r²SCAN-L run on monoclinic Al₃B₅N₅P₃ (Cm, no. 8), neutral missing aluminum atom (site 3 of 3), 32-atom cell (remark: doubtful) finished: net spin magnetisation per cell = 1.033 μ_B
DD-RSH-CAM run on triclinic Al₂PAs (P1, no. 1), neutral hydrogen interstitial defect, 32-atom cell (remark: doubtful) finished: net spin magnetisation per cell = 0.500 μ_B, maximum spin magnetic moment on a single atom = 0.124 μ_B
revTPSS run on SnGe14Si (R3m), neutral Ge vacancy (site 9 of 14), 48-atom cell (remark: doubtful) finished: net spin magnetisation per cell = 0.000 μ_B
WC run on BiTaO4 (Pnc2), Sn substituting for Bi, 1 in 4 finished: net spin magnetisation per cell = 0.999 μ_B, maximum spin magnetic moment on a single atom = 0.268 μ_B